crystal & system & theory & remark & result \\
\hline
clean W(110) & reaction HfCpCl3 → C5H4Cl3Hf* + H* (by C-H scission; HfCpCl3 = trichloro(cyclopentadienyl)hafnium) at a full inhibitor layer of butanethiol (bound by BuSH → C4H9S* + ½ H2; 6.1 per nm²), 10 Pa gas pressure, 1.48 nm² cell & transition-state theory on r²SCAN+rVV10 & not checked against measurements; from a constrained structure, not a true saddle; the inhibitors move aside, over an unknown barrier; with estimated vibrations & log10 of the forward prefactor in s⁻¹ at 250 °C, with the adsorbed state as the initial state 12.2; log10 of the rate constant from the adsorbed state in s⁻¹ at 250 °C -35.0 \\
a-HfO$_2$ slab with 6.7 surface OH per nm² & reaction [C6H6N]* + ZrCl4 → Cl* + [C6H6N]ZrCl3 at a full inhibitor layer of aniline (bound by aniline + OH* → C6H6N* + H2O; 4.2 per nm²), less one molecule per cell,, 10 Pa gas pressure, 1.19 nm² cell & transition-state theory on rev-vdW-DF2//r²SCAN+rVV10 & not checked against measurements; from a constrained structure, not a true saddle; in the adsorbed product the ligand only bridges to the surface; one patch of a glass that a learned potential made; the constraint may raise the top; the products lie above the transition state; with estimated vibrations & log10 of the net rate per site in s⁻¹ at 150 °C, for this reaction in the absence of competing ones -1.3; log10 of the net rate per site in s⁻¹ at 250 °C, for this reaction in the absence of competing ones -0.1; log10 of the net rate per site in s⁻¹ at 350 °C, for this reaction in the absence of competing ones -0.3 \\